Computed values

compound, space group, system, method, remark, result
Na2LiMgB6C6, P312, -, r²SCAN, -, net magnetic moment 0.0 μB per atom
NaGdTiMoO6, P2_1, -, "HSE06, on the structure from r2SCAN+U", -, electronic permittivity 6.58
CdBe2Te3, Cc, -, "r2SCAN+rVV10 with the gap of HSE06, with independent particles", -, highest principal long-wave refractive index 2.68; energy of the single oscillator that stands for its dispersion 5.5 eV
SnPTe3, R-3, (10-14) surface, r2SCAN+rVV10, perhaps lowered by a distortion, surface energy 0.2 J/m²
VGe, Pnma, spin-unpolarized, r²SCAN, -, volume 14 Å³ per atom
Be2NbN3, Cc, -, r²SCAN, -, formation energy -1.1 eV per atom
Zn4In2As3I5, Amm2, (010) surface, r2SCAN+rVV10, -, surface energy 0.5 J/m²
DyMg3Ni8, R3m, -, r²SCAN, -, bulk modulus 136 GPa